Simulation summary

PdInSn in Ima2 by PET-OMat-S (machine-learned potential) -> shear modulus (Hill average) 29.08 GPa, Young's modulus (Hill average) 77.05 GPa, Poisson's ratio (Hill average) 0.325, longitudinal speed of sound in a polycrystal 3.573 km/s, transverse speed of sound in a polycrystal 1.820 km/s, elastic Debye temperature 218.6 K
PbBa₄Te₅ in No. 139 by rev-vdW-DF2 -> computed smallest direct gap 1.330 eV
MgNi2P2 in Fmmm by DFT-HSE06 -> volume 13 Å³ per atom
Zn₆Cu₂Ag₂LuLa in No. 44, -0.8% biaxial strain in the (010) plane by DFT-r2SCAN (remark: without LO-TO splitting) -> highest zone-center phonon frequency 242 cm⁻¹